Computed values

1. CaNi2Pt3 in P6/mmm: r2SCAN, from the Fermi surface mean plasma energy ħω_p 3.72 eV
2. Nb5B8F2 in #71: r2SCAN, from the Fermi surface mean plasma energy ħω_p 4.94 eV
3. La5Ge3 in #193: r2SCAN, from the Fermi surface mean plasma energy ħω_p 1.72 eV
4. Ca2PdH4 in I4/mmm: r2SCAN+rVV10, from the Fermi surface mean plasma energy ħω_p 3.43 eV
5. Y3Rh3Ga8 in #71: r2SCAN, from the Fermi surface mean plasma energy ħω_p 3.06 eV
6. ZrNi2P2 in #139: PBEsol, from the Fermi surface mean plasma energy ħω_p 4.09 eV
7. FeRhIr4 in #123: r2SCAN, from the Fermi surface mean plasma energy ħω_p 5.77 eV
8. ZrAl4C4 in P-3m1: r2SCAN+rVV10, from the Fermi surface mean plasma energy ħω_p 0.78 eV
9. CsMo4S8 in #2: r2SCAN+rVV10, from the Fermi surface mean plasma energy ħω_p 1.40 eV
10. TiFeSb in #216: PBE, from the Fermi surface mean plasma energy ħω_p 2.76 eV
11. ordered MnGa0.5Al0.5 in #139: r2SCAN, from the Fermi surface mean plasma energy ħω_p 3.77 eV
12. NbW in #67: r2SCAN, from the Fermi surface mean plasma energy ħω_p 7.10 eV
13. ThAsSe in #129: r2SCAN+rVV10, from the Fermi surface mean plasma energy ħω_p 4.94 eV
14. Fe3Pt2Ga in Cmmm: r2SCAN+rVV10, from the Fermi surface mean plasma energy ħω_p 5.76 eV
15. ScIr3B4 in #176: r2SCAN+rVV10, from the Fermi surface mean plasma energy ħω_p 1.98 eV
16. Y4Ir4B7 in #1: r2SCAN, from the Fermi surface mean plasma energy ħω_p 1.88 eV